{"formula": "orthorhombic ordered NbW1.5Mo0.5", "sg": "Imma, no. 74", "xc": "r²SCAN", "hyperbolic spectral bandwidth Δ(ħω) [eV]": 0.00, "interband ε_2 averaged over 800–2500 nm": 31}
{"formula": "tetragonal As2 Ba1 Fe1 Mn1", "sg": "I-4m2, no. 119", "xc": "r²SCAN", "E_form [eV atom⁻¹]": -0.8}
{"formula": "rhombohedral Nb3 O24 P6 Sn1", "sg": "R3, no. 146", "xc": "r²SCAN", "m_e* (∥ ab) [m_e]": 3.9, "conduction-band effective mass along c [m_e]": 4.4}
{"formula": "tetragonal Sc4 Zn1", "sg": "I4/mmm, no. 139", "xc": "r²SCAN", "optical absorption per unit volume of a small spherical particle in water between 400 and 700 nm [μm²/μm³]": 21, "optical absorption per unit volume of a small spherical particle in water between 700 and 1350 nm [μm²/μm³]": 8.2}